Simulation summary

Task: estimate the r²SCAN with spin–orbit coupling result for tetragonal Al1 Mn1 Sc2 (space group P4/mmm).
Answer: mL(Mn) with spins along the c direction 0.012 Bohr magnetons and orbital moment per Mn atom (M ∥ a) 0.011 Bohr magnetons